{"compound": "amorphous oxide of Ga and Zn in the atomic ratio 5:1", "system": "O atom (bonded to 2 Ga and 1 Zn; 3.02 Å from the defect) at an O vacancy (charge 0; the missing O was bonded to 2 Ga and 2 Zn; nearest metals Ga at 1.5 Å, Ga at 1.7 Å, Zn at 2.5 Å, Zn at 2.6 Å and Ga at 3.3 Å)", "method": "LAK on r2SCAN geometries", "remark": "such values missed their lab check; a learned potential made the glass", "quadrupole coupling C_Q of ¹⁷O [MHz]": 5.69}
{"compound": "otherwise H-covered Si(001)-2×1", "system": "reaction Cl* + H* → HCl(g) (recombinative desorption) at neighbouring atoms of two dimers in one row (Ge-Cl and Ge-H), 2.36 nm² cell", "method": "HSE06-D3(BJ)//r2SCAN+rVV10", "remark": "not checked against measurements", "reaction energy (to the separated products) [eV]": 2.42}
{"compound": "Nb", "space_group": "Im-3m", "system": "1/2⟨111⟩ edge dislocation, Burgers vector 1/2⟨111⟩, line along ⟨112⟩, glide plane (110), dipole array with cores 25 Å apart", "method": "RPBE on PBEsol geometries", "remark": "not checked against measurements", "line energy (core and elastic parts) [eV/Å]": 0.612}
{"compound": "bare NiSi(010), in the setting Pnma, whose b is the shortest axis", "system": "surface Si atom (bonded to 4 Ni and Si, and to Si of the adsorbate; 0.1 Å above the adsorbate-free surface's top heavy atom) beside reacted SiF4 (split into F3Si (on Si) and F (on Si)), coverage 0.89 per nm²", "method": "PBEsol ΔSCF on r2SCAN+rVV10 geometries", "remark": "its lab check passed, but had no case like this; the thin slab distorts; the surface is metastable, as it has a lower form; other products may be lower", "core-level Si 2p3/2 binding energy (from the Fermi level, calibrated to one measured line) [eV]": 99.28, "core-level Si 2p3/2 binding-energy shift (relative to the substrate's own line) [eV]": -0.48}
{"compound": "B-Ta₂O₅", "space_group": "C2/c", "system": "Rh replacing Ta (Rh_{Ta})", "method": "DD-RSH-CAM", "remark": "less sure for a partly filled d or f shell; a charge may not be stable; the carriers may be the host's own", "transition level above valence band (+3/+2) [eV]": 1.32, "transition level below conduction band (+3/+2) [eV]": 4.34}
{"compound": "polar orthorhombic (Pca21) ZrO2 with La on 6.25% of the cation sites and compensating vacancies on 1.56% of the O sites", "system": "(111) film at +1% biaxial strain, one quasi-random Zr30La2O63 cell", "method": "r2SCAN+rVV10", "remark": "not checked against measurements", "calculated band gap (counting any defect levels) [eV]": 3.86}
{"compound": "amorphous multicomponent oxide with In, Ga and Zn cations in a mole ratio of 5:1:6", "system": "O atom (bonded to 2 In, 1 Ga and 1 Zn at 1.98 to 2.34 Å), defect-free, melt-quenched sample 3", "method": "r2SCAN with semicore states", "remark": "such values missed their lab check; a learned potential made the glass; the sign means little, as η is near 1", "quadrupole coupling C_Q of ¹⁷O [MHz]": 3.04}
{"compound": "gas-phase dissociative ionization e⁻ + SnMeCl3 → SnCl3⁺ + CH3 + 2 e⁻", "method": "CCSD(T)//ωB97X-D3(BJ)", "remark": "not checked against measurements", "thermochemical threshold energy at 0 K [eV]": 11.60}
{"compound": "CO⁺ + MoCl₂(CO) + 2e⁻ fragmentation channel of gas-phase MoCl₂(CO)₂ under electron impact", "method": "PBE0-D3(BJ)//ωB97X-D3(BJ)", "remark": "not checked against measurements; a ground state's spin is unsure", "thermochemical threshold energy at 0 K [eV]": 15.89}
{"compound": "amorphous SiO₂ with 4.1 OH groups/nm²", "system": "W atom (in C8H18N2W; bonded to 2 N, and to 2 O of the surface) of the adsorbed product of the step O-H* + O-W(NtBu)2(NMe2)* → (O)2W(NtBu)2* + HNMe2 (earlier: W(NtBu)2(NMe2)2 binds at O-H and loses NMe2 as HNMe2), at a coverage of 0.69/nm²", "method": "PBEsol ΔSCF on r2SCAN+rVV10 geometries", "remark": "its lab check passed, but had no case like this; one small patch, and a learned potential made the glass; the surface is metastable, as it has a lower form; its calibration, in a metal, may not carry over; the product may have lower forms; less sure for a transition metal in a compound", "core-level W 4f7/2 binding energy (from the vacuum level of the adsorbate-free surface, calibrated to one measured line) [eV]": 39.25}
{"compound": "monoclinic HfO₂", "space_group": "P2₁/c", "system": "O vacancy defect adjacent to Ti replacing Hf (Vac_{O}–Ti_{Hf}), charge -1, spin 1/2, on the O site with 3 Hf at a mean 2.08 Å, about C1 symmetry, nucleus: Hf with 7 O at 2.05 to 2.24 Å, 3.55 Å from the atom with the most spin", "method": "PBEsol on HSE06 geometries", "net spin on the atom (in its Voronoi cell) [electrons]": 0.007}
{"compound": "hydrogen–vacancy complex (one H in V_O) in low-density amorphous InGaZnO₄ with ρ = 5.53 g/cm³", "system": "mean of the values at the individual sites", "method": "HISS", "remark": "a learned potential made the glass; not checked against measurements; leaves out levels buried in the valence band, so may be too shallow; some of its traps are shallow in r2SCAN, and may ionise in a larger cell", "filled Kohn-Sham defect level relative to the conduction band minimum (charge -1) [eV]": -1.57}
{"compound": "fluorinated α-Al2O3(0001), with 5.1 terminal F and 5.1 bridging F per nm²", "system": "recoil ejection of F from the surface, kick along the outward normal to the F atom, which has 1 F-Al bond to the surface and is outermost, 1.37 nm² cell at 0 K", "method": "r²SCAN", "remark": "on a coarse k-mesh that may miss the band edges", "calculated band gap of the slab (before the kick) [eV]": 6.56}
{"compound": "the reaction CH3C(O)CHC(CH2)O* → CH2C(O)CHC(CH2)O* + H* on Mo(111)", "method": "optB88-vdW//rev-vdW-DF2", "remark": "the same calculation in rev-vdW-DF2 missed its lab check", "activation barrier from the adsorbed reactant [eV]": 0.31}
{"compound": "the reaction Al(CH3CH(CH3)O)(N(CH3)2)* → Al(CH3CH(CH3)O)* + N(CH3)2* on Al-terminated Al3Ti(110)", "method": "r2SCAN+rVV10//rev-vdW-DF2", "remark": "the same calculation in rev-vdW-DF2 missed its lab check", "activation barrier from the adsorbed reactant [eV]": 1.19}
{"compound": "NH₂/NH-terminated amorphous Si₃N₄ (4.3 NH₂/nm², 4.3 NH/nm²)", "system": "reaction N-H* + Ru(cymene)(chd) → N-Ru(cymene)(chd·H)* (Ru(cymene)(chd) = (1,3-cyclohexadiene)(p-cymene)ruthenium) at a full inhibitor layer of acetic acid (bound by AcOH + NH2* → C2H3O2* + NH3; 4.3 per nm²), less one molecule per cell,, supercell area of 1.16 nm²", "method": "optB88-vdW//r2SCAN+rVV10", "remark": "not checked against measurements; a spectator ligand has slipped on or left its metal; its edge-sharing tetrahedra may be unusually reactive; one patch of a glass that a learned potential made; the slab has a lower form", "reaction energy (from the separated reactants to the adsorbed products) [eV]": -0.10}
{"compound": "bare Ru(0001)", "system": "reaction MoO2Cl2 → MoO2Cl* + Cl* at a full inhibitor layer of ethanol (bound by EtOH → C2H5O* + ½ H2; 5.7 per nm²), less one molecule per cell,, 1.57 nm² cell, gas at 10 Pa", "method": "transition-state theory on optB88-vdW//r2SCAN+rVV10", "remark": "not checked against measurements; from a constrained structure, not a true saddle; the adsorbed precursor is ionized, so this holds only at about one per cell; the inhibitors move aside, over an unknown barrier; the top may be a constrained point on the way into the layer; with estimated vibrations", "log10 of the rate constant of the reaction from the adsorbed state in s⁻¹ (400 °C)": 9.5}
{"compound": "clean Si(111)-2×2 with adatoms", "system": "band of the twist of SiH2 bonded to Cl and Si (one mode per cell) at the reacting site after the step SiH2Cl2(g) → SiH2Cl* + Cl* (at an adatom and the nearest rest atom (bare Si and bare Si)), simulation cell of 1.5 nm²", "method": "rev-vdW-DF2", "remark": "not checked against measurements; the product may have lower forms", "infrared intensity (per cell, field normal to the surface) [km/mol]": 0.0}
{"compound": "Ru(acac)3 adsorbed on 4H-SiC(0001), with one OH on each top Si atom", "system": "intact molecule, surface coverage 0.56 nm^-2", "method": "r2SCAN+rVV10", "remark": "an idealized termination", "net Bader charge on the adsorbate [e]": 0.01, "vacuum level shift on adsorption [eV]": -0.29, "magnitude of the adsorbate's Hirshfeld spin moment [μB]": 1.02}
{"compound": "AlN (wurtzite), Mg content 4.17% and Ti content 4.17% of cation sites", "system": "unstressed, one Al₄₄Mg₂Ti₂N₄₈ SQS, uniform polarity inversion across the flat-layer hexagonal state", "method": "HSE06 on r2SCAN+rVV10 geometries", "calculated band gap (at the transition state) [eV]": 3.08}
{"compound": "the gas-phase reaction Pb(OMe)2 → PbH(OMe) + HCHO", "method": "CCSD(T)//PBE0-D3(BJ)", "remark": "not checked against measurements", "reaction enthalpy at 298 K [kJ/mol]": 145.0}
{"compound": "Zr-doped o-HfO₂ (Pca2₁) at 50% of the cation sites, with the dopants layered in successive adjacent cation planes perpendicular to a", "system": "stress-free conditions, Hf₁₆Zr₁₆O₆₄ computational cell, concerted polarization reversal of the whole cell via the tetragonal state", "method": "r2SCAN+rVV10", "remark": "this method missed its lab check; real films switch at far lower fields", "intrinsic coercive field from the path's steepest slope (forward) [MV/cm]": 14.8, "intrinsic coercive field from the path's steepest slope (backward) [MV/cm]": 14.9}
{"compound": "m-ZrO₂ (111) slab in vacuum (P21/c, 5 cation layers)", "system": "exchange of one O for 2 Cl on both faces, 1 per face per 49 Å² cell", "method": "r2SCAN+rVV10", "remark": "not checked against measurements", "spacing between cation layers 1 and 2 (counted from the face with the higher vacuum level) [Å]": 2.841, "spacing between cation layers 2 and 3 (counted from the face with the higher vacuum level) [Å]": 2.849, "spacing between cation layers 3 and 4 (counted from the face with the higher vacuum level) [Å]": 2.840, "spacing between cation layers 4 and 5 (counted from the face with the higher vacuum level) [Å]": 2.837}
{"compound": "NiAl", "space_group": "Pm-3m", "system": "vacancy-mediated migration of Ge, substituting for Al, as a complex with a vacant Al site", "method": "r²SCAN", "remark": "not checked against measurements", "solute-vacancy binding energy (positive if they attract) [eV]": 0.24}
{"compound": "the reaction cyclo[C(CHCH)CHCHCHCH]* → cyclo[C(CHCH)CCHCHCH]* + H* on Rh(211)", "method": "harmonic transition-state theory on RPBE//rev-vdW-DF2", "log10 of the forward rate constant in s⁻¹ (200 °C)": 4.8, "log10 of the forward rate constant in s⁻¹ (300 °C)": 6.3, "log10 of the forward rate constant in s⁻¹ (400 °C)": 7.4, "log10 of the backward rate constant in s⁻¹ (300 °C, per site at unit coverages)": 7.3}
{"compound": "the gas-phase reaction SiH2Me2 + NH3 → SiHMe2(NH2) + H2", "method": "CCSD(T)//PBE0-D3(BJ)", "reaction enthalpy at 298 K [kJ/mol]": -43.6}
{"compound": "GaN(10-10) with one NH₂ on each surface Ga atom and one H on each surface N atom", "system": "N atom (in C6H6N; bonded to H and C, and to Ga of the surface; accepting an H bond from N, donating an H bond to N) of the adsorbed product of the step NH2* + aniline → NHPh* + NH3, at a coverage of 1.01/nm²", "method": "r2SCAN+rVV10", "remark": "the product may have lower forms", "bond length N-H [Å]": 1.02, "bond length N-C [Å]": 1.39, "bond length N-Ga (to the surface) [Å]": 1.90, "hydrogen-bond length from H to its acceptor (accepted from N) [Å]": 2.37, "hydrogen-bond length from H to its acceptor (donated to N) [Å]": 2.27, "height above the adsorbate-free surface's top heavy atom [Å]": 0.0}
{"compound": "Cl-loss channel forming W(NH₂)⁻ in DEA to gaseous WCl(NH₂)", "method": "CCSD(T)//ωB97X-D3(BJ)", "remark": "not checked against measurements; a ground state's spin is unsure", "thermochemical threshold energy at 0 K [eV]": 3.92}
{"compound": "gaseous InMeCl2⁺", "system": "doublet, cation of: dichloro(methyl)indium", "method": "ωB97X-D3(BJ)", "zero-point energy [eV]": 0.977, "lowest harmonic wavenumber [cm-1]": 6, "highest harmonic wavenumber [cm-1]": 3261}
{"compound": "the gas-phase ion-pair formation e⁻ + ZrOBr → ZrO⁺ + Br⁻ + e⁻", "method": "B2GP-PLYP-D3(BJ)//ωB97X-D3(BJ)", "remark": "not checked against measurements", "thermochemical threshold energy at 0 K [eV]": 7.77}
{"compound": "[SbOF₂(OH)₃]²⁻ anion in water", "system": "octahedrally coordinated, singlet spin state", "method": "ωB97M-V/SMD//B3LYP-D4 with no outer waters", "HOMO energy [eV]": -9.537, "LUMO energy (may be a diffuse state) [eV]": 0.528, "continuum solvation energy [kJ/mol]": -923.4, "dipole moment (about the center of mass) [D]": 4.81}
{"compound": "gaseous MoMeF3", "system": "name: trifluoro(methyl)molybdenum", "method": "ωB97M-V//ωB97X-D3(BJ)", "change in the cation's energy on relaxing from the neutral's geometry [eV]": -0.44, "change in the anion's energy on relaxing from the neutral's geometry [eV]": -0.97}